Simulation summary

According to rev-vdW-DF2, H2(ads) + I(ads) → HI(ads) + H(ads) on Al-terminated Al3Ti(110) (remark: this method missed its lab check) has an activation barrier with respect to the separately adsorbed reactants of 1.47 eV.

At the optB88-vdW//rev-vdW-DF2 level, CH_ads + O_ads → OH_ads + C_ads on the (10-15) surface of ruthenium (remark: the same calculation in rev-vdW-DF2 missed its lab check) shows an activation barrier with respect to the separately adsorbed reactants of 1.19 eV.

According to RPBE//rev-vdW-DF2, the reaction CH3CH* + O* → CH2CH* + OH* on Mo(321) has an activation barrier with respect to the separately adsorbed reactants of 1.15 eV.

According to r2SCAN+rVV10//rev-vdW-DF2, the surface step C2H2* + O* → CHC* + OH* on the (111) face of iridium (remark: the same calculation in rev-vdW-DF2 missed its lab check) has an activation barrier with respect to the separately adsorbed reactants of 1.82 eV.

At the RPBE//rev-vdW-DF2 level, the reaction Rh(EtCp)* + O* → Rh(cyclo[C(CHCH3)CHCHCHCH])* + OH* on Rh(211) shows an activation barrier with respect to the separately adsorbed reactants of 1.00 eV.

At the optB88-vdW//rev-vdW-DF2 level, the reaction WF6* + BH2* → WF5* + BH2F* on W(110) (remark: the same calculation in rev-vdW-DF2 missed its lab check; an adsorbed state has a lower form, perhaps behind a barrier; the path may rise further; only an estimate, as no saddle converged; further bonds break past the saddle) shows an activation barrier with respect to the separately adsorbed reactants of 0.36 eV.

According to r2SCAN+rVV10//rev-vdW-DF2, the reaction TaCl* + H* → Ta* + HCl* on Al-terminated Al3Ta(110) (remark: the same calculation in rev-vdW-DF2 missed its lab check; a lower minimum lies just before the saddle; the top lies below the separated reactants or products) has an activation barrier with respect to the separately adsorbed reactants of 2.33 eV.

At the optB88-vdW//rev-vdW-DF2 level, the surface step CH2C(O)CHO* + O* → CH2C(O)CO* + OH* on the (111) face of copper (remark: the same calculation in rev-vdW-DF2 missed its lab check) shows an activation barrier with respect to the separately adsorbed reactants of 1.30 eV.

According to rev-vdW-DF2, Al(CH3)2ClF(ads) + TiF3(ads) → Ti(CH3)F3(ads) + Al(CH3)ClF(ads) on Al-terminated γ-TiAl(110) (remark: this method missed its lab check; the saddle is only one stage's, and another may be higher; the barrier may be too low, as DFT didn't follow the whole path; DFT didn't follow the whole path) has an activation barrier with respect to the separately adsorbed reactants of 0.59 eV.

According to r2SCAN+rVV10//rev-vdW-DF2, Ni(C2H5)Cl* + H* -> NiCl* + C2H6* on Al/Ni-terminated NiAl (110) (remark: the same calculation in rev-vdW-DF2 missed its lab check; the saddle is only one stage's, and another may be higher; DFT didn't follow the whole path) has an activation barrier with respect to the separately adsorbed reactants of 0.40 eV.

According to r2SCAN+rVV10//rev-vdW-DF2, NH3* + I* -> NH2* + HI* on Al/Sc-terminated Al3Sc (111) (remark: the same calculation in rev-vdW-DF2 missed its lab check) has an activation barrier with respect to the separately adsorbed reactants of 1.71 eV.